First-principles data

At the DFT (r2SCAN) level, tetragonal Mg12O11 [P4/mmm] shows a mean surface energy of the equilibrium shape of 0.77 J/m², a share of the equilibrium shape on its main form of face of 51 %, a flatness of the equilibrium shape of 1.96, an elongation of the equilibrium shape of 1, a sphericity of the equilibrium shape of 0.76 and a formation energy of a 5 nm particle of -2.721 eV per atom.
At the DFT (r2SCAN) level, monoclinic NiTiO3 (nickel titanium trioxide) [C2/m] (remark: with most of the surface rearranged) shows a mean surface energy of the equilibrium shape of 0.58 J/m², a share of the equilibrium shape on its main form of face of 52 %, a flatness of the equilibrium shape of 1.43, an elongation of the equilibrium shape of 1.09, a sphericity of the equilibrium shape of 0.80 and a formation energy of a 5 nm particle of -2.325 eV per atom.